Computed values

Ag2HgSiS3Se (Cm) by PBEsol -> electron band mass 0.12 mₑ
ScNbO4 (C2/c) by PBEsol -> electron band mass 1.40 mₑ